DFT results

ordered Ba₀.₅Sr₀.₅Hf₀.₅Ti₀.₅O₃ (P4/nmm, no. 129), ε_biax = -1.5% in the (001) plane by DFT (r2SCAN) (remark: doubtful) -> CBM effective mass 0.70 m0
Ga₂In₂MnLu (Cmcm, no. 63) by DFT-PBE -> ΔE_f -0.1 eV per atom
RuIr (P-6m2) by DFT-PBEsol -> volume 14 Å^3/atom
SiSn (P63mc) by PET-OMAD-S (machine-learned potential) -> second-order elastic constant C44 26.56 GPa, Poisson's ratio (Voigt–Reuss–Hill average) 0.284, calculated Vickers hardness (empirical relation) 4.419 GPa, polycrystalline longitudinal sound velocity 4.623 km/s, transverse acoustic velocity v_T in polycrystalline form 2.541 km/s, Debye temperature Θ_D from the average sound velocity 281.5 K